SCAN gives the (010) surface of TaNbO5 [P21/m] (9.6 Å film) an ionization energy of 6.48 eV.
TM predicts that Hf2TaSe3Te3 [Cm] has a DOS near EF (about ±0.2 eV) of 0.388 states/eV per atom.